Formula & Space group & Method & Result & experiment \\
\hline
orthorhombic ordered FeGa$_{0.5}$Al$_{0.5}$ & Pmmm, No. 47 & DFT-r2SCAN & ρ 6.67 g/cm3; decomposition energy ΔE$_{d}$ (compound minus competing phases) 57 meV/atom; E$_{coh}$ per atom 4.07 eV atom⁻¹; DOS(E$_{F}$) 0.41 per eV per atom & - \\
Zn2WO4 & C2221 & r2SCAN+U & ρ 8.03 g/cm3; decomposition energy ΔE$_{d}$ (compound minus competing phases) 74 meV/atom & - \\
orthorhombic Fe$_{3}$S$_{4}$ & Aem2, No. 39 & r2SCAN+rVV10 & ρ 4.33 g/cm3; E$_{coh}$ per atom 4.34 eV atom⁻¹; DOS(E$_{F}$) 0.136 per eV per atom & Fe3S4 (Fd-3m): density 4.079 g/cm³ (300 K) \\
monoclinic AgH$_{2}$F$_{3}$ & C2/c, No. 15 & DFT-r2SCAN & ρ 4.53 g/cm3; decomposition energy ΔE$_{d}$ (compound minus competing phases) 15 meV/atom; E$_{coh}$ per atom 3.20 eV atom⁻¹ & - \\
monoclinic Sc$_{3}$NiO$_{6}$ & P2$_{1}$/c, No. 14 & r2SCAN+U & ρ 4.54 g/cm3; decomposition energy ΔE$_{d}$ (compound minus competing phases) 99 meV/atom & - \\
Ruddlesden-Popper Zr$_{2}$Ba$_{3}$S$_{7}$ & P4$_{2}$/mnm, No. 136 & r2SCAN+rVV10 & ρ 4.26 g/cm3; decomposition energy ΔE$_{d}$ (compound minus competing phases) -1 meV/atom; E$_{coh}$ per atom 5.56 eV atom⁻¹ & - \\
rhombohedral Mg$_{2}$Bi$_{2}$PbAg$_{2}$Ba$_{2}$Te$_{6}$ & R$\bar{3}$m, No. 166 & r2SCAN+rVV10 & ρ 6.28 g/cm3; decomposition energy ΔE$_{d}$ (compound minus competing phases) 75 meV/atom; E$_{coh}$ per atom 3.37 eV atom⁻¹; DOS(E$_{F}$) 0.01 per eV per atom & - \\
monoclinic Al$_{4}$CoFe$_{4}$Si & Pm, No. 6 & DFT-r2SCAN & ρ 5.90 g/cm3; decomposition energy ΔE$_{d}$ (compound minus competing phases) 44 meV/atom; E$_{coh}$ per atom 4.52 eV atom⁻¹; DOS(E$_{F}$) 0.19 per eV per atom & - \\